Calculated properties

DFT (r2SCAN) run on monoclinic Ga5P3As2 (#8) finished: longitudinal wave velocity of the polycrystalline aggregate = 5.745 km/s, aggregate shear-wave velocity V_S = 3.404 km/s, Debye temperature from elastic constants = 405.6 K
DFT-PBEsol run on monoclinic InGa2P2Sb (#8) finished: longitudinal wave velocity of the polycrystalline aggregate = 4.823 km/s, aggregate shear-wave velocity V_S = 2.740 km/s, Debye temperature from elastic constants = 312.9 K
MACE-MPA-0 (machine-learned potential) run on cubic Sc2PdAg (#225) finished: longitudinal wave velocity of the polycrystalline aggregate = 4.281 km/s, aggregate shear-wave velocity V_S = 2.105 km/s, Debye temperature from elastic constants = 262.5 K
DFT-PBEsol run on monoclinic GaAl3InBAs6 (#8) finished: longitudinal wave velocity of the polycrystalline aggregate = 5.221 km/s, aggregate shear-wave velocity V_S = 2.929 km/s, Debye temperature from elastic constants = 346.7 K
DFT-PBEsol run on monoclinic Hf3Ti5In2 (#5) finished: longitudinal wave velocity of the polycrystalline aggregate = 4.364 km/s, aggregate shear-wave velocity V_S = 2.159 km/s, Debye temperature from elastic constants = 270.1 K
DFT-PBEsol run on orthorhombic SrPdZn2In (#44) finished: longitudinal wave velocity of the polycrystalline aggregate = 3.591 km/s, aggregate shear-wave velocity V_S = 1.696 km/s, Debye temperature from elastic constants = 205.2 K
DFT-PBEsol run on tetragonal NbVPt3Zn (#139) finished: longitudinal wave velocity of the polycrystalline aggregate = 5.062 km/s, aggregate shear-wave velocity V_S = 2.739 km/s, Debye temperature from elastic constants = 372.6 K
DFT-PBEsol run on rhombohedral PdCu (#166) finished: longitudinal wave velocity of the polycrystalline aggregate = 5.099 km/s, aggregate shear-wave velocity V_S = 2.566 km/s, Debye temperature from elastic constants = 363.2 K
DFT-PBEsol run on monoclinic Ca2In4Si3Ge (#8) finished: longitudinal wave velocity of the polycrystalline aggregate = 4.316 km/s, aggregate shear-wave velocity V_S = 2.421 km/s, Debye temperature from elastic constants = 278.8 K
DFT-PBEsol run on rhombohedral BeHg3Te3S (#160) finished: longitudinal wave velocity of the polycrystalline aggregate = 3.014 km/s, aggregate shear-wave velocity V_S = 1.446 km/s, Debye temperature from elastic constants = 158.4 K
DFT-PBEsol run on orthorhombic Rb2K2SeS (#31) finished: longitudinal wave velocity of the polycrystalline aggregate = 3.235 km/s, aggregate shear-wave velocity V_S = 1.773 km/s, Debye temperature from elastic constants = 183.0 K
hybrid DFT (HSE06) run on rhombohedral NiPt2Ag3Bi6 (#148) finished: longitudinal wave velocity of the polycrystalline aggregate = 2.989 km/s, aggregate shear-wave velocity V_S = 1.376 km/s, Debye temperature from elastic constants = 160.3 K
HSE03 run on cubic ZrVCr4 (#216) finished: longitudinal wave velocity of the polycrystalline aggregate = 6.552 km/s, aggregate shear-wave velocity V_S = 2.889 km/s, Debye temperature from elastic constants = 408.8 K
DFT-PBEsol run on orthorhombic Mo2WH3 (#63) finished: longitudinal wave velocity of the polycrystalline aggregate = 6.477 km/s, aggregate shear-wave velocity V_S = 3.674 km/s, Debye temperature from elastic constants = 593.1 K
DFT-PBEsol run on orthorhombic BeZn3S2TeSe (#38) finished: longitudinal wave velocity of the polycrystalline aggregate = 4.891 km/s, aggregate shear-wave velocity V_S = 2.665 km/s, Debye temperature from elastic constants = 322.8 K
DFT-PBEsol run on monoclinic Hf2TaNb3C4 (#5) finished: longitudinal wave velocity of the polycrystalline aggregate = 6.175 km/s, aggregate shear-wave velocity V_S = 3.611 km/s, Debye temperature from elastic constants = 499.9 K